Simulation summary

hybrid DFT (HSE06) gives near-interface N_O in an a-HfO₂/a-InGa₃Zn₂O₈ stack (z = 5.5 Å into a-HfO₂ (z = 0 at interface 1), bonding neighbors: 4 Hf) (remark: one site in one model; a metastable level; includes a wider rearrangement of the stack; not converged with the cell's size; this method missed its lab check) a +4/+3 CTL referenced to the VBM of amorphous InGa₃Zn₂O₈ of 2.70 eV, a conduction band minimum of amorphous InGa₃Zn₂O₈ minus the (+4/+3) charge transition level of 0.16 eV, a +4/+3 CTL referenced to the VBM of amorphous HfO₂ of 2.17 eV and a conduction band minimum of amorphous HfO₂ minus the (+4/+3) charge transition level of 3.38 eV.